Simulation summary

Within r2SCAN+rVV10, polar orthorhombic (Pca21) HfO2 with Gd on 12.5% of the cation sites, Ti on 6.25% of the cation sites and compensating vacancies on 3.12% of the O sites (stress-free, one quasi-random Hf26Gd4Ti2O62 cell, single domain, axis 1 the long one and 3 along the polarization as counted from fluorite) (remark: not checked against measurements; the polar phase is strongly distorted) is found to have an elastic constant C44 of 79 GPa, an elastic constant C55 of 71 GPa and an elastic constant C66 of 92 GPa.
Within r2SCAN+rVV10, polar orthorhombic (Pca21) Hf0.5Zr0.5O2 with Ba on 3.12% of the cation sites and compensating vacancies on 1.56% of the O sites ((111) film at +1% biaxial strain, one quasi-random Zr16Hf15BaO63 cell, single domain, axis 1 the long one and 3 along the polarization as counted from fluorite) (remark: not checked against measurements) is found to have an elastic constant C44 of 87 GPa, an elastic constant C55 of 80 GPa and an elastic constant C66 of 113 GPa.
polar orthorhombic (Pca21) ZrO2 with uncompensated vacancies on 1.56% of the O sites (stress-free, Zr32O63 cell, single domain, axis 1 the long one and 3 along the polarization as counted from fluorite) was studied in DFT (r2SCAN) (remark: not checked against measurements), where its elastic constant C44 equals 86 GPa, its elastic constant C55 equals 84 GPa and its elastic constant C66 equals 122 GPa.
Within DFT (r2SCAN), HfO₂:Ce (Pca2₁, Ce on 12.5% of cation sites) (biaxially strained (+2%) (001) film, one Hf₂₈Ce₄O₆₄ special quasi-random supercell, monodomain state, direction 1 the long axis and direction 3 the polar axis, with P measured from fluorite) (remark: not checked against measurements) is found to have an elastic constant C44 of 83 GPa, an elastic constant C55 of 52 GPa and an elastic constant C66 of 92 GPa.
Within r2SCAN+rVV10, polar orthorhombic (Pca21) Hf₀.₅Zr₀.₅O₂ with Ga on 6.25% of the cation sites and compensating vacancies on 1.56% of the O sites (biaxially strained (+1%) (111) film, one Hf₁₅Zr₁₅Ga₂O₆₃ special quasi-random supercell, monodomain state, direction 1 the long axis and direction 3 the polar axis, with P measured from fluorite) (remark: not checked against measurements) is found to have an elastic constant C44 of 75 GPa, an elastic constant C55 of 65 GPa and an elastic constant C66 of 103 GPa.
Within DFT (LDA), polar orthorhombic (Pca21) Hf₀.₅Zr₀.₅O₂ with Er on 6.25% of the cation sites and compensating vacancies on 1.56% of the O sites (biaxially strained (0%) (111) film, one Hf₁₅Zr₁₅Er₂O₆₃ special quasi-random supercell, monodomain state, direction 1 the long axis and direction 3 the polar axis, with P measured from fluorite) (remark: not checked against measurements) is found to have an elastic constant C44 of 85 GPa, an elastic constant C55 of 85 GPa and an elastic constant C66 of 121 GPa.
polar orthorhombic (Pca21) HfO2 with Lu on 3.12% of the cation sites and Ta on 3.12% of the cation sites (stress-free, one quasi-random Hf30LuTaO64 cell, single domain, axis 1 the long one and 3 along the polarization as counted from fluorite) was studied in hybrid DFT (HSE06) (remark: not checked against measurements), where its elastic constant C44 equals 98 GPa, its elastic constant C55 equals 90 GPa and its elastic constant C66 equals 134 GPa.
HfO₂ (polar orthorhombic, Pca2_1) co-doped with Y on 6.25% and Si on 3.12% of cation sites, with charge-compensating vacancies on 1.56% of the O sublattice (unstressed, one Hf₂₉Y₂SiO₆₃ special quasi-random structure, single-domain, long axis labelled 1, positive 3 along the polarization relative to the fluorite parent phase) was studied in DFT (r2SCAN) (remark: not checked against measurements), where its elastic constant C44 equals 80 GPa, its elastic constant C55 equals 73 GPa and its elastic constant C66 equals 113 GPa.